Simulation summary

r²SCAN predicts that silica (Fddd, orthorhombic) has a net spin moment of 0.00 μ_B/atom. r2SCANh predicts that VW6O12 (R-3, rhombohedral) has a net spin moment of 0.00 μ_B/atom. r2SCAN+rVV10 gives YMnTe4 (P4/nmm) a net spin moment of 0.00 μ_B/atom. r²SCAN predicts that Cr3CN2 (P-6m2, hexagonal) (remark: the magnetic order is undecided) has a net spin moment of 0.22 μ_B/atom. DFT-LDA gives Mo4TcSiB2 (I4/mcm, tetragonal) a net spin moment of 0.00 μ_B/atom. HSE predicts that Sr3BP3 (P6_3/m, hexagonal) has a net spin moment of 0.00 μ_B/atom. r²SCAN gives MgW2O6 (P4_2/mnm, tetragonal) a net spin moment of 0.00 μ_B/atom. GGA-PBEsol gives Co3BeSi4 (P4/mmm, tetragonal) (remark: the magnetic order is undecided) a net spin moment of 0.02 μ_B/atom. r²SCAN gives Pb6SiO8 (P31c, trigonal) a net spin moment of 0.00 μ_B/atom. r²SCAN gives WBe2 (I4/mmm, tetragonal) a net spin moment of 0.00 μ_B/atom. r2SCAN+rVV10 predicts that Rb2AgInSb2 (Ibam, orthorhombic) has a net spin moment of 0.00 μ_B/atom. r²SCAN predicts that LiInGa2 (P4/mmm) has a net spin moment of 0.00 μ_B/atom. r²SCAN predicts that Ba15SrBi8Al8O48 (R3m, rhombohedral) has a net spin moment of 0.00 μ_B/atom. r2SCAN+rVV10 gives MgCd3Ge2Te3Se3 (R3m, rhombohedral) a net spin moment of 0.00 μ_B/atom. r²SCAN gives BaAu2SnTe4 (P-421c) a net spin moment of 0.00 μ_B/atom. r²SCAN gives Ti2Co4BeSi (I4_1/amd, tetragonal) a net spin moment of 0.00 μ_B/atom. r²SCAN gives K3Na3Sc2In4O12 (C2/m) a net spin moment of 0.00 μ_B/atom. r2SCAN+rVV10 gives MgIn2Se2S2 (P2/m, monoclinic) a net spin moment of 0.00 μ_B/atom. r²SCAN gives Ta5CuGe2 (I4/mcm, tetragonal) a net spin moment of 0.00 μ_B/atom. HSE gives PbSnO4 (Cmmm, orthorhombic) a net spin moment of 0.00 μ_B/atom. r²SCAN predicts that NaBiSe2 (R-3m, rhombohedral) has a net spin moment of 0.00 μ_B/atom. HSE predicts that Na3Li3Lu4O9 (P2_1/m, monoclinic) has a net spin moment of 0.00 μ_B/atom. r²SCAN gives La4SbO3SeF (P2, monoclinic) a net spin moment of 0.00 μ_B/atom. GGA-PBEsol gives MoO2 (Pbcn) a net spin moment of 0.00 μ_B/atom.